First-principles data

- rhombohedral AlScO$_3$ in R3c: r2SCAN calculated smallest direct gap 5.332 eV